{"formula": "fcc Al Σ5(210)[001] STGB (Ga on a host site at the boundary)", "case": "one Ga atom per 0.18 nm² of GB area, tension normal to the GB at 0 K, lateral lattice parameters fixed, 32-site bicrystal, minimum width 4.0 Å, GB spacing 15 Å, strain relative to the length of the clean bicrystal", "xc": "r²SCAN", "distance between the Al-Al neighbours that the load stretches most (at the highest stress) [Å]": 3.72, "radius of the largest void, to the nearest nucleus (at the highest stress) [Å]": 2.5, "largest lateral slip between neighbouring atoms (at the highest stress) [Å]": 0.2}